First-principles data

monoclinic PtSb2S4 (space group P21/m)
functional: r2SCAN+rVV10
heat of formation: -0.24 eV/atom

orthorhombic LaCu5Si (space group Pnma)
functional: DFT-r2SCAN
heat of formation: -0.23 eV/atom

monoclinic Mg2Cr2S5 (space group C2/m)
functional: r2SCAN+rVV10
density: 3.18 g cm⁻³
energy relative to competing phases: 43 meV atom⁻¹
cohesive energy (E_coh): 4.25 eV/atom

orthorhombic LiPN2 (space group Pna21)
functional: DFT-HSE06
calculated Eg (direct): 6.75 eV

tetragonal BaAg2Ge2 (space group I4/mmm)
functional: DFT-r2SCAN
heat of formation: -0.36 eV/atom

(0001)-oriented 8H-SiC surface
functional: DFT-r2SCAN
remark: may be polar
surface energy: 4.27 J m⁻²
lab value: SiC (phase not stated): mean surface energy 2.8 J/m² (ceramic)

orthorhombic Cu4Cd4MnFe3Sn4O20 (space group Pmm2)
functional: r2SCAN+U
cell volume per atom: 12.8 Å^3/atom

tetragonal Si2CO6 (space group I4/m)
functional: r2SCAN+rVV10
density: 2.23 g cm⁻³
energy relative to competing phases: 28 meV atom⁻¹
cohesive energy (E_coh): 6.30 eV/atom

orthorhombic NaCdBi (space group Pnma)
functional: DFT-r2SCAN
bulk modulus K: 30 GPa

orthorhombic CrRu6Ga5 (space group Immm)
functional: DFT-r2SCAN
net magnetic moment μ: 0.07 μB per atom

trigonal CuMgMnPtSe4 (space group P3m1)
functional: r2SCAN+rVV10
site magnetic moment (max.): 4.40 μ_B
volume magnetization μ0M: 0.00 T
Fermi-level spin polarization magnitude: 0.00 %
energy by which FM order is favored over the best competing order: -159 meV per magnetic atom

Zn2HfGeO6 (space group P21/c)
functional: DFT-r2SCAN
density: 6.30 g cm⁻³
energy relative to competing phases: 55 meV atom⁻¹
cohesive energy (E_coh): 5.34 eV/atom

tetragonal ErHfZnSi2 (space group P4/mbm)
functional: DFT-r2SCAN
cell volume per atom: 17.9 Å^3/atom

(110)-oriented orthorhombic TiFeAl surface (space group Cmcm)
functional: DFT-PBEsol
WF: 4.52 eV

triclinic Ca5MgFe4(CO3)12 (space group P-1)
functional: DFT-r2SCAN
G: 27 GPa
modulus of elasticity in tension: 70 GPa

Ni-lizardite (Ni3Si2O5(OH)4)
functional: r2SCAN+U
G: 33 GPa
modulus of elasticity in tension: 86 GPa